Simulation summary

With WC, we obtain for Sn2GeSiO8 in Cmm2 a computed widest gap near the Fermi level of 1.186 eV and a computed gap between filled and empty levels of 1.186 eV.
With PBE, we obtain for a neutral indium monovacancy in InCuGeSe4 in I-4 (35-atom cell) (remark: doubtful: the moment doesn't fit the electron count, so bands are partly filled on this k-mesh) a net spin moment of the cell of 2.446 μB and a largest spin moment on one atom of 0.187 μB.
With PBE+D3(BJ), we obtain for In6Te4SeS in Cm a mean electron mass of 0.13 electron masses.
With MACE-MPA-0+D3(BJ) (machine-learned potential), we obtain for an iron-for-tungsten substitution (next to 4 S and 2 Se) in W2S3Se in C2/m (1 in 8) a substitution energy of 1.93 eV.